MnPt$_8$Ga$_7$Sn$_8$ in F$\bar{4}$3m / r2SCAN meta-GGA / magnetic moment per atom 0.00 μB per atom
Mg$_4$CdTe$_5$ in I$\bar{4}$ / DD-r2SCANH with spin-orbit coupling / energy by which the lowest direct gap exceeds the band gap with the DD-r2SCANH functional 0.00 eV